trigonal NbHf2C3 in P-3m1 by r²SCAN => ρ_calc 11.17 g/cm^3, energy above the lowest-energy combination of other phases 0 meV atom⁻¹, atomisation energy per atom 7.95 eV/atom, DOS(EF) 0.25 per eV per atom
triclinic Bi7PmLa7IO32 in P1 by r²SCAN => ρ_calc 7.53 g/cm^3, energy above the lowest-energy combination of other phases 45 meV atom⁻¹
tetragonal Zn3Ca2BaTe2O12 in I41/acd by r²SCAN => ρ_calc 5.44 g/cm^3, energy above the lowest-energy combination of other phases 33 meV atom⁻¹, atomisation energy per atom 4.51 eV/atom
tetragonal SnGe2 in I41/amd by r²SCAN => ρ_calc 5.45 g/cm^3, energy above the lowest-energy combination of other phases 54 meV atom⁻¹, atomisation energy per atom 3.62 eV/atom, DOS(EF) 0.03 per eV per atom
tetragonal V2GeSiAs2 in P-4m2 by revTPSS => ρ_calc 6.75 g/cm^3, DOS(EF) 0.22 per eV per atom
tetragonal ZnAg2SiS4 in I-42m by r2SCAN+rVV10 => ρ_calc 4.44 g/cm^3, atomisation energy per atom 3.71 eV/atom [measured: ZnAg2SiS4 (monoclinic, Pc): density 4.366 g/cm³ (calculated from X-ray cell)]
monoclinic Hf2GeSiO8 in C2/m by r²SCAN => ρ_calc 7.24 g/cm^3, energy above the lowest-energy combination of other phases 12 meV atom⁻¹, atomisation energy per atom 6.79 eV/atom
ζ-Cu10Sb3 by r²SCAN => ρ_calc 9.00 g/cm^3, energy above the lowest-energy combination of other phases 85 meV atom⁻¹, atomisation energy per atom 3.49 eV/atom, DOS(EF) 0.21 per eV per atom